Simulation summary

Formula	Symmetry	Method	Cell volume per atom [Å^3/atom]
SnSiN2	P-6m2, #187	rev-vdW-DF2	14.5
MgCu2SiS2TeSe	Cc, #9	DFT (PBEsol)	21.4